DFT results

Compound  Symmetry  Functional  Result
Al<sub>11</sub>AuMg<sub>17</sub>  Cm  r²SCAN  number of electrons in occupied 5d states per Au atom 9.7; occupied Au 5d band center relative to the Fermi level -5.57 eV; number of electrons in occupied 3p states per Al atom 3.1; occupied Al 3p band center relative to the Fermi level -3.21 eV
CuNa<sub>2</sub>Si<sub>4</sub>O<sub>10</sub>  P-1  r2SCAN+U  number of electrons in occupied 3d states per Cu atom 9.2; VBM-referenced center of mass of the occupied Cu 3d partial DOS -2.80 eV; number of electrons in occupied 3p states per Si atom 0.9; VBM-referenced center of mass of the occupied Si 3p partial DOS -5.21 eV; number of electrons in occupied 2p states per O atom 5.2; VBM-referenced center of mass of the occupied O 2p partial DOS -3.30 eV
FrHgAs  P63/mmc  r2SCAN+rVV10  number of electrons in occupied 5d states per Hg atom 9.9; occupied Hg 5d band center relative to the Fermi level -7.41 eV; number of electrons in occupied 4s states per As atom 1.9; occupied As 4s band center relative to the Fermi level -10.46 eV; number of electrons in occupied 4p states per As atom 4.4; occupied As 4p band center relative to the Fermi level -2.00 eV
C<sub>9</sub>H<sub>9</sub>NO<sub>4</sub>  P-1  r2SCAN+rVV10  number of electrons in occupied 2p states per C atom 2.7; VBM-referenced center of mass of the occupied C 2p partial DOS -4.63 eV; number of electrons in occupied 1s states per H atom 0.6; VBM-referenced center of mass of the occupied H 1s partial DOS -5.32 eV; number of electrons in occupied 2p states per O atom 4.5; VBM-referenced center of mass of the occupied O 2p partial DOS -3.99 eV
ThSiSe  I4/mmm  r²SCAN  number of electrons in occupied 6d states per Th atom 2.6; number of electrons in occupied 5f states per Th atom 0.6; occupied Th 5f band center relative to the Fermi level -2.15 eV; number of electrons in occupied 3p states per Si atom 2.6; occupied Si 3p band center relative to the Fermi level -2.34 eV; number of electrons in occupied 4p states per Se atom 4.4
PtIrRh  P3m1  r²SCAN  number of electrons in occupied 4d states per Rh atom 8.1; occupied Rh 4d band center relative to the Fermi level -3.15 eV; number of electrons in occupied 5d states per Ir atom 7.8; occupied Ir 5d band center relative to the Fermi level -3.76 eV; number of electrons in occupied 5d states per Pt atom 8.9; occupied Pt 5d band center relative to the Fermi level -3.92 eV
RuTiFeO<sub>6</sub>  P-31c  r2SCAN+U  number of electrons in occupied 2p states per O atom 4.9; VBM-referenced center of mass of the occupied O 2p partial DOS -3.40 eV
Sc6GeSi2S3  C2/m  r²SCAN  number of electrons in occupied 3d states per Sc atom 1.8; occupied Sc 3d band center relative to the Fermi level -2.51 eV; number of electrons in occupied 4s states per Ge atom 1.4; occupied Ge 4s band center relative to the Fermi level -8.28 eV; number of electrons in occupied 4p states per Ge atom 3.3; occupied Ge 4p band center relative to the Fermi level -1.78 eV